Computed values

crystal & space group & theory & remark & E_f [eV atom⁻¹] \\
\hline
tetragonal RuTa2 & I4/mcm & SCAN & doubtful: it includes the strain energy of another functional's geometry & -0.16 \\